According to r2SCAN+rVV10//rev-vdW-DF2, the reaction Ru(Me-amd)2* + H* → Ru(Me-amd)* + HMe-amd* on Ru(10-11) (HMe-amd: N,N'-dimethylacetamidine, Me-amd: N,N'-dimethylacetamidinate) (remark: the same calculation in rev-vdW-DF2 missed its lab check; the saddle is only one stage's, and another may be higher; DFT didn't follow the whole path) has an energy barrier measured from the isolated adsorbed reactants of 2.45 eV.
At the r2SCAN+rVV10//rev-vdW-DF2 level, *CH3C(CH)N + *O → *CH2C(CH)N + *OH on Mo(111) (remark: the same calculation in rev-vdW-DF2 missed its lab check) shows an energy barrier measured from the isolated adsorbed reactants of 1.14 eV.